{"formula": "Fe4Ni3", "sg": "I4/mmm, #139", "xc": "DFT-r2SCAN", "density of states within about 0.2 eV of the Fermi level [states/eV per atom]": 0.754, "largest spin moment on one atom [μB]": 2.868}
{"formula": "ScAuIn5", "sg": "P4/mmm", "xc": "DFT-PBEsol", "density of states within about 0.2 eV of the Fermi level [states/eV per atom]": 0.426}